Simulation summary

tetragonal (P42/nmc) Hf0.5Zr0.5O2 with W on 6.25% of the cation sites and compensating vacancies on 3.12% of the cation sites, stress-free, one quasi-random Zr15Hf14W2O64 cell
functional: r²SCAN+rVV10
remark: the tetragonal cell is distorted, and is tetragonal only on average
effective coordination number around W: 5.0
d_mean(W), bond length: 1.868 angstrom
effective coordination number around Hf: 6.6
d_mean(Hf), bond length: 2.129 angstrom
effective coordination number around Zr: 6.5
d_mean(Zr), bond length: 2.139 angstrom

P21/c Hf0.5Zr0.5O2 with 3.12% of the cations replaced by Mg and 3.12% by W, stress-free, Hf15Zr15MgWO64 SQS supercell, one configuration
functional: r²SCAN+rVV10
effective coordination number around W: 6.3
d_mean(W), bond length: 1.972 angstrom
effective coordination number around O: 3.4
d_mean(O), bond length: 2.124 angstrom

Al,W-codoped polar orthorhombic Hf0.5Zr0.5O2 (Pca2₁) with 12.5% Al and 6.25% W on the cation sites, stress-free, Hf13Zr13Al4W2O64 SQS supercell, one configuration
functional: r²SCAN+rVV10
effective coordination number around W: 5.0
d_mean(W), bond length: 1.884 angstrom
effective coordination number around O: 3.0
d_mean(O), bond length: 2.068 angstrom

tetragonal polymorph of Hf0.5Zr0.5O2 (P42/nmc) with 6.25% of its cation sites taken by Ca and 6.25% by W, stress-free, Hf14Zr14Ca2W2O64 SQS supercell, one configuration
functional: r²SCAN+rVV10
remark: the tetragonal cell is distorted, and is tetragonal only on average
effective coordination number around W: 4.9
d_mean(W), bond length: 1.870 angstrom
effective coordination number around O: 3.1
d_mean(O), bond length: 2.110 angstrom